Computed values

| Crystal | Space group | System | Method | Remark | Result |
|---|---|---|---|---|---|
| hydroxylated β-Ga2O3(010), with 5.8 terminal OH and 5.8 bridging OH per nm² | - | Ga atom (in C2H6Ga; bonded to 2 C, and to 2 O of the surface) of the adsorbed product of the step O-H* + GaMe3 → O-GaMe2* + CH4, coverage 0.73 per nm² | PBEsol ΔSCF on r2SCAN+rVV10 geometries | its lab check passed, but had no case like this; the product may have lower forms | binding energy offset of the gallium 2p3/2 photoemission peak from the substrate's own peak -0.20 eV |
| amorphous indium gallium zinc oxide with an atomic ratio of In:Ga:Zn = 4:1:1 | - | O atom (bonded to 3 In; 3.57 Å from the defect) at interstitial H (charge -1; as H on metal; nearest metals In at 1.8 Å, In at 1.9 Å, Zn at 3.1 Å, In at 3.3 Å and Ga at 3.3 Å) | LAK on r2SCAN geometries | such values missed their lab check; a learned potential made the glass; usually not the lowest form at this charge | ¹⁷O quadrupole coupling C_Q (eQV_zz/h) 4.52 MHz |
| Ir | Fm-3m | Te on Ir's site at the intrinsic stacking fault on (111) | DFT-r2SCAN | - | Bader charge of Te at the site nearest the fault plane 0.73 e; distance between tellurium and its closest atom, for Te on the site nearest the fault plane 2.756 angstrom; Bader charge of Te far from the fault 0.72 e; shortest bond length of Te in the bulk-like region away from the fault 2.756 angstrom; relaxation volume far from the fault 5.9 Å3 |
| clean Ge(001)-2×1 | - | reaction PH3(g) → PH2* + H* (dissociative adsorption; PH2 goes to the Ga atom and H to the Ge atom) at the two atoms of one dimer (bare Ge and bare Ga), 2.56 nm² cell | transition-state theory on rev-vdW-DF2//r2SCAN+rVV10 | r2SCAN+rVV10 missed its lab check on barriers | log10(rate/s⁻¹) per free site from the gas at 1 Torr, 300 °C -0.2; log10(rate/s⁻¹) per free site from the gas at 1 Torr, 400 °C 0.2; log10(rate/s⁻¹) per free site from the gas at 1 Torr, 500 °C 0.5 |
| Si (silicon) | - | Rh_{Si}, charge state +1, free-carrier scattering neglected, defect concentration 1 × 10²⁰ cm⁻³, T = 300 K, RTA | PBEsol (partly with r2SCAN force constants) + T-matrix and Boltzmann transport | the same calculation in r2SCAN missed its lab check on dopants that give free carriers; from a small supercell, whose images affect the defect strongly | phonon frequency at 50% thermal conductivity accumulation 1.4 THz; phonon MFP at 50% thermal conductivity accumulation 960 nm |
| BuPO3H2 adsorbed on TiN(111), with a full layer of O in the places of the next N | - | adsorbed as the whole molecule, 0.68 per square nanometre | r2SCAN+rVV10 | not checked against measurements; an idealized termination; at best metastable, as a reacted form is lower in r2SCAN+rVV10; a bond of the surface opens | electronic adsorption energy ΔE_ads, exothermic negative -2.05 eV |
| atomic Br adsorbate on Si-terminated t-MoSi2(112) with 7.3 preadsorbed Si/nm² | - | cell cross-section 1.24 nm^2 | rev-vdW-DF2 | the surface itself rearranges; the layer rearranges into a lower form than its reference; the search may have missed a lower arrangement of the layer | q_Bader(ads) -0.64 e; change in surface work function after adsorption 0.10 eV; largest harmonic frequency of the adsorbed species 182 cm^-1 |
| lone copper atom adsorbed on the (331) plane of its own fcc crystal (Cu) | - | bulk-terminated surface | DFT-r2SCAN | this method missed its lab check | Em (∥ [-110]) 0.34 eV; diffusion activation energy (formation + migration) along [-110] 0.69 eV; diffusion barrier Em perpendicular to [-110] 0.82 eV; E_act for diffusion across [-110] (formation energy + hopping barrier) 1.16 eV |